DFT results

am-InGaZnO4, O atom (bonded to 3 In and 1 Zn; to 2 In and 2 Zn without the defect; 2.92 Å from the defect) at an O vacancy with one H 4.2 Å away (charge -1; as H on metal; the missing O was bonded to 2 In, 1 Ga and 1 Zn; the metals nearest to the vacant site are In at 1.6 Å, In at 2.0 Å, Zn at 2.2 Å, Ga at 3.3 Å and Ga at 3.4 Å) by r²SCAN (remark: such values missed their lab check; a learned potential made the glass; metals trap two of the electrons, and in HSE06 such forms are almost never as stable as charge +1) => C_Q (e²qQ/h) of ¹⁷O -2.37 MHz, asymmetry η_Q of the quadrupole coupling tensor 0.57
a-InGaO (In:Ga = 3:1), O atom (bonded to 2 In and 1 Ga; 3.58 Å from the defect) at interstitial H (charge -1; as a hydroxyl; nearest metals In at 2.4 Å, Ga at 2.6 Å, In at 2.6 Å, In at 2.7 Å and In at 2.8 Å) by HSE06 on r2SCAN geometries (remark: such values missed their lab check; a learned potential made the glass; it may ionize in a larger cell; metals trap two of the electrons, and in HSE06 such forms are almost never as stable as charge +1) => C_Q (e²qQ/h) of ¹⁷O 4.64 MHz
a-InZnO (In:Zn = 2:1), O atom (of a hydroxyl; neighbours In at 2.16 Å (which has 6 O), In at 2.17 Å (5 O), In at 2.33 Å (5 O); H at 0.990 Å; 0.99 Å from the defect) at interstitial H (charge +1; as a hydroxyl; nearest metals In at 2.6 Å, In at 2.6 Å, In at 2.7 Å, Zn at 2.8 Å and Zn at 2.9 Å) by HSE06 on r2SCAN geometries (remark: such values missed their lab check; a learned potential made the glass) => C_Q (e²qQ/h) of ¹⁷O -5.22 MHz, asymmetry η_Q of the quadrupole coupling tensor 0.43
a-InZnO (In:Zn = 1:5), O atom (bonded to 4 Zn; 2.93 Å from the defect) at an O vacancy with one H 2.3 Å away (charge -1; as H on metal; the missing O was bonded to 1 In and 4 Zn; the metals nearest to the vacant site are Zn at 1.5 Å, Zn at 1.7 Å, Zn at 2.0 Å, Zn at 2.4 Å and In at 2.4 Å) by HSE06 on r2SCAN geometries (remark: such values missed their lab check; a learned potential made the glass; it may ionize in a larger cell; metals trap two of the electrons, and in HSE06 such forms are almost never as stable as charge +1; the sign means little, as η is near 1) => C_Q (e²qQ/h) of ¹⁷O -3.00 MHz
amorphous oxide with a metal composition of In:Ga:Zn = 2:1:3, O atom (bonded to 1 Ga and 3 Zn; to 1 Ga and 2 Zn without the defect; 2.42 Å from the defect) at interstitial H (charge -1; as H on metal; nearest metals Ga at 1.6 Å, In at 1.9 Å, Zn at 2.7 Å, Zn at 3.0 Å and Ga at 3.2 Å) by LAK on r2SCAN geometries (remark: such values missed their lab check; a learned potential made the glass; usually not the lowest form at this charge) => C_Q (e²qQ/h) of ¹⁷O 1.59 MHz
a-InZnO (In:Zn = 1:2), O atom (bonded to 1 In and 3 Zn; 2.84 Å from the defect) at an O vacancy holding one H (charge -1; as H on metal; the missing O was bonded to 4 Zn; nearest metals Zn at 1.8 Å, Zn at 1.8 Å, Zn at 2.0 Å, Zn at 2.1 Å and Zn at 2.9 Å) by HSE06 on r2SCAN geometries (remark: such values missed their lab check; a learned potential made the glass; it may ionize in a larger cell; metals trap two of the electrons, and in HSE06 such forms are almost never as stable as charge +1) => C_Q (e²qQ/h) of ¹⁷O -2.36 MHz
a-InGaO (In:Ga = 1:2), O atom (bonded to 2 In and 2 Ga; 2.13 Å from the defect) at an O vacancy with one H 3.6 Å away (charge -1; as H on metal; the missing O was bonded to 1 In and 2 Ga; the metals nearest to the vacant site are In at 1.5 Å, Ga at 1.7 Å, In at 2.5 Å, Ga at 3.0 Å and Ga at 3.3 Å) by HSE06 on r2SCAN geometries (remark: such values missed their lab check; a learned potential made the glass; metals trap two of the electrons, and in HSE06 such forms are almost never as stable as charge +1) => C_Q (e²qQ/h) of ¹⁷O 1.37 MHz
a-GaZnO (Ga:Zn = 1:1), O atom (bonded to 1 Ga and 2 Zn; to 2 Ga and 1 Zn without the defect; 3.76 Å from the defect) at interstitial H (charge +1; as a hydroxyl; nearest metals Ga at 2.4 Å, Zn at 2.6 Å, Zn at 2.9 Å, Ga at 3.2 Å and Zn at 3.2 Å) by LAK on r2SCAN geometries (remark: such values missed their lab check; a learned potential made the glass; includes a lasting rearrangement of the glass) => C_Q (e²qQ/h) of ¹⁷O 4.36 MHz